Computed values

1. BeZnI4 (space group I222), Zn-site In, 1-in-8 replacement: r2SCAN+D3(BJ) calculated largest eigenvalue gap in the neighborhood of the Fermi level 1.604 eV, calculated ε(lowest unoccupied) − ε(highest occupied) 0.513 eV
2. BaSi2-type SrGe2: HSE06 hybrid DFT calculated largest eigenvalue gap in the neighborhood of the Fermi level 0.804 eV, calculated ε(lowest unoccupied) − ε(highest occupied) 0.804 eV
3. ordered Cs0.5Rb1.5CuP (space group Pm), Cs-site Ba, 1-in-4 replacement: HSE06 hybrid DFT calculated largest eigenvalue gap in the neighborhood of the Fermi level 1.658 eV, calculated ε(lowest unoccupied) − ε(highest occupied) 0.000 eV
4. MgTlF3 (space group Pm-3m), neutral Tl interstitial, 40-atom cell: PBE0 calculated largest eigenvalue gap in the neighborhood of the Fermi level 0.676 eV, calculated ε(lowest unoccupied) − ε(highest occupied) 0.000 eV
5. PbB4O7 (space group Pmn21): r2SCAN50 calculated largest eigenvalue gap in the neighborhood of the Fermi level 8.649 eV, calculated ε(lowest unoccupied) − ε(highest occupied) 8.649 eV
6. Sr2OsH6 (space group Fm-3m), Sr-site Mg, 1-in-8 replacement: DSH calculated largest eigenvalue gap in the neighborhood of the Fermi level 5.041 eV, calculated ε(lowest unoccupied) − ε(highest occupied) 5.041 eV
7. ordered Cd0.5Hg0.5S0.75Te0.25 (space group Pm), neutral Hg-on-Te antisite, cell size N_atoms = 32: SCAN calculated largest eigenvalue gap in the neighborhood of the Fermi level 0.449 eV, calculated ε(lowest unoccupied) − ε(highest occupied) 0.449 eV
8. Mg3BN3 (space group P63/mmc), Mg-site Pb (4-fold site), 1-in-18 replacement: HSE06 hybrid DFT calculated largest eigenvalue gap in the neighborhood of the Fermi level 2.323 eV, calculated ε(lowest unoccupied) − ε(highest occupied) 2.323 eV
9. ordered Mg1.5Zn0.5SiO4 (space group P-3m1), Si-site Ge, 1-in-6 replacement: HSE06 hybrid DFT calculated largest eigenvalue gap in the neighborhood of the Fermi level 5.785 eV, calculated ε(lowest unoccupied) − ε(highest occupied) 5.785 eV
10. chalcopyrite ZnSnSb2, Sn-site Cd, 1-in-8 replacement: HSE06 hybrid DFT calculated largest eigenvalue gap in the neighborhood of the Fermi level 0.353 eV, calculated ε(lowest unoccupied) − ε(highest occupied) 0.000 eV [measured: undoped ZnSnSb2 (chalcopyrite, I-42d): band gap 0.4 eV]
11. InCuHfSe3 (space group Cmcm): r2SCAN meta-GGA calculated largest eigenvalue gap in the neighborhood of the Fermi level 0.732 eV, calculated ε(lowest unoccupied) − ε(highest occupied) 0.732 eV
12. SrCuW2O8 (space group P-1), Sr-site Ba, 1-in-4 replacement: HSE06 hybrid DFT (remark: doubtful) calculated largest eigenvalue gap in the neighborhood of the Fermi level 3.118 eV